Simulation summary

Q: What does r2SCAN+D3(BJ) give for Li2InGaTe4 (I-4, No. 82)?
A: The hole mass (harmonic mean over directions) is 0.411 m_e.

Q: What does HSE06 hybrid DFT give for TlInBi2S4 (R-3m, No. 166) ((1+1) SL)?
A: The hole mass (harmonic mean over directions) is 0.228 m_e.

Task: estimate the DFT (PBEsol) result for Ga4PAs2Sb (P-4m2, No. 115).
Answer: hole mass (harmonic mean over directions) 0.066 m_e, shear modulus (Hill average) 40.92 GPa, Young's modulus (Hill average) 102.1 GPa, elastic constant C11 130.3 GPa and elastic constant C12 24.22 GPa

Q: What does DFT (PBEsol) give for Ga6AlP5As2 (R3m, No. 160)?
A: The hole mass (harmonic mean over directions) is 0.216 m_e, the shear modulus (Hill average) is 49.02 GPa, the Young's modulus (Hill average) is 122.2 GPa, the elastic constant C11 is 154.0 GPa and the elastic constant C12 is 47.62 GPa.